Calculations on Pt4Ni3Sn (I4/mmm, no. 139) with AM05 yield a density of states within about 0.2 eV of the Fermi level of 1.275 states/eV per atom, a spin polarisation near the Fermi level of -53.50 % and a largest spin moment on one atom of 0.600 μB. With DFT (PBEsol), we obtain for a (10-10) slab of Zr6CuTe2 (P-62m, no. 189) (d_slab = 6.6 Å) a surface energy of 1.45 J/m2. With hybrid DFT (HSE06), we obtain for a (001) slab of ScW (P4/nmm, no. 129) (d_slab = 15.0 Å) a work function of 2.95 eV. With MACE-MPA-0 (machine-learned potential), we obtain for Sn substituting for Ga (SnGa) (14-fold site) in YRh4CuGa2 (P4/mmm, no. 123) (1-in-8 replacement) a substitution energy of 0.00 eV. With HISS, we obtain for P substituting for C (PC) (next to 1 H) in ZnC4H2O4 (C2/c, no. 15) (12.5% P substitution) a calculated gap between filled and empty levels of 2.596 eV, a net spin moment of the cell of 1 μB and a largest spin moment on one atom of 0.173 μB. Calculations on a (100) slab of Pt8Sn (I4/mmm, no. 139) (d_slab = 8.4 Å) with r²SCAN+D3(BJ)+SOC yield a work function of 5.20 eV. Calculations on a (100) slab of ordered PdGe0.5Si0.5 (P2_1, no. 4) (d_slab = 14.8 Å) with DFT-LDA (remark: doubtful: it includes the strain energy of another functional's geometry) yield a surface energy of 0.95 J/m2. Calculations on In2GeTe (I-42d, no. 122) with HISS yield an electron effective mass of 0.04 m_e. Calculations on a neutral C monovacancy (VC) (site 1 of 4) in Hf3Ta4C7 (C2/m, no. 12) (supercell of 42 atoms) with DFT (r2SCAN) yield a mean outward shift of the defect site's first shell of neighbours of 0.111 Å and a largest shift of a host atom of 0.147 Å. With DFT-LDA, we obtain for ordered BaMg2In0.5Ga1.5 (P-4m2, no. 115) a density of states within about 0.4 eV of the Fermi level of 0.643 states/eV per atom. With PET-OMat-S+D3(BJ) (machine-learned potential), we obtain for Ta substituting for Zn (TaZn) in ZnTe (F-43m, no. 216) (1-in-16 replacement) a substitution energy of 3.49 eV. Calculations on In2AlGa2P4As (Cm) with DFT (r2SCAN) yield a density of 4.332 g/cm³, a mean distance to the nearest neighbour of 2.410 Å, a lattice constant a of 20.80 Å, a lattice constant b of 4.006 Å, a lattice constant c of 5.689 Å and a β of the conventional cell of 105.9 °.